DFT results

Q: What does r2SCAN+SOC give for the (100) surface of SrMgPtGa2 in Imm2 (8.7 Å film) (remark: doubtful: it includes the strain energy of another functional's geometry)?
A: The surface energy is 1.00 J/m2.

Q: What does HISS give for orthorhombic Sr₂MgAg₃Bi₄ in C222?
A: The electronic DOS in a window of about ±0.4 eV centered on the Fermi energy is 0.105 states/eV per atom.

Task: estimate the r2SCAN+D3(BJ) result for monoclinic Nb₂MoS₅Se in Cm.
Answer: E_f -1.15 eV per atom

Q: What does SG4 give for the (10-11) surface of La2Pd6In in P-3m1 (3.9 Å film)?
A: The vacuum work function is 2.96 eV.

Q: What does rSCAN give for tetragonal LiAlSe₂ in I-42d?
A: The cell volume per atom is 23.2 Å^3/atom.

Task: estimate the SevenNet-0 (machine-learned potential) result for neutral antisite gallium on the scandium sublattice in cubic Sc₃GaO in Pm-3m (supercell size: 40 atoms, reference: pure elements).
Answer: E_f 1.11 eV

Q: What does PBEsol give for K2LiAgSe2 in P-4m2?
A: The crystallographic density Dx is 3.941 g/cm^3, the mean nearest-neighbour distance is 2.902 Å, the mean interatomic distance between silver and its 4 nearest neighbouring atoms is 2.700 Å and the mean interatomic distance between lithium and its 4 nearest neighbouring atoms is 2.700 Å.

Q: What does HSE06 give for a neutral native oxygen interstitial in stillwellite-type LaBSiO₅ in P3₁ (24-atom supercell)?
A: The computed widest DOS gap near the Fermi level EF is 6.156 eV and the computed ε(lowest unoccupied) − ε(highest occupied) is 6.156 eV.